First-principles data

- MgAl2Cl8 (C2/c, monoclinic): r2SCAN+rVV10 mean force-constant self-term for Mg 90 N/m, mean force-constant self-term for Al 265 N/m, mean force-constant self-term for Cl 101 N/m
- UB4O8 (C2/c): r2SCAN+U F_vib including zero-point energy at 50 K 117 meV atom⁻¹, F_vib including zero-point energy at 100 K 117 meV atom⁻¹, F_vib including zero-point energy at 200 K 112 meV atom⁻¹, F_vib including zero-point energy at 298 K 104 meV atom⁻¹, F_vib including zero-point energy at 600 K 52 meV atom⁻¹, F_vib including zero-point energy at 1000 K -64 meV atom⁻¹
- hexagonal LaBr3 (P63/m), holes: HSE06 with spin–orbit coupling maximum power factor divided by relaxation time at 300 K 9.5 ×10¹⁰ W/(m K² s), maximum power factor divided by relaxation time at 600 K 20 ×10¹⁰ W/(m K² s), maximum power factor divided by relaxation time at 900 K 25 ×10¹⁰ W/(m K² s)
- IrO(PO4) (C2/c, monoclinic): r²SCAN electronic density of states N(EF) with SO coupling 0.25 per eV per atom, cohesive energy including spin-orbit coupling 4.94 eV/atom